Compound & Case & Theory & Remark & Mean bond length of N bound to 4 cations (inside the film) [Å] & Mean Bader charge of N bound to 4 cations (inside the film) [e] \\
\hline
Pca2_1 ZrO$_2$ (011) slab in vacuum (8 cation layers) & polar axis along c, N-for-O substitution on the positive face and H⁺ adsorption on the negative face, 1 of each per 38 Å² cell & r2SCAN+rVV10 & not checked against measurements & 2.14 & -1.62 \\